crystal & symmetry & system & theory & remark & result \\
\hline
zinc-blende cadmium telluride & F$\bar{4}$3m, #216 & arsenic substitutional on tellurium adjacent to a tellurium vacancy, charge +1, atom: As with 4 Cd at 2.54 to 2.61 Å, part of the defect & r2SCAN ΔSCF & such values missed their lab check & ΔE$_{B}$(As 3d) relative to As_Te (q = -1) 0.60 eV; initial-state term of ΔE$_{B}$(As 3d) (reference: As on the Te site, defect charge -1) 0.58 eV; core-hole screening contribution to the As 3d binding-energy shift with respect to substitutional As_Te with charge -1 0.02 eV \\
Al$_{2}$O$_{3}$/Ga-terminated GaAs(001) & - & As atom (bonded to 3 Ga at 2.37 to 2.46 Å and 1 Mg at 2.50 Å; bonded to the added Mg; 2.2 Å into the GaAs from the interface) at a Ga dangling bond (backed by two As and one O) with Mg in place of the Ga (charge 0; at the interface) in a stack & HSE06 ΔSCF & atoms' shifts narrowly missed their lab check; one small model of the interface; includes a wider rearrangement of the stack; atoms move off their sites; the defect has rebonded away from its first site & change in the same atom's As 3d binding energy on introducing the defect -0.29 eV \\
ZB gallium arsenide & - & copper substitutional on gallium adjacent to gallium on the arsenic site, charge -2, atom: As with 1 Cu at 2.33 Å and 3 Ga at 2.43 to 2.45 Å, 2.3 Å from the defect & PBEsol ΔSCF on r2SCAN geometries & such values missed their lab check; one k-point can split like atoms by about 0.3 eV & As 3d binding energy shift with respect to the pristine bulk -0.72 eV \\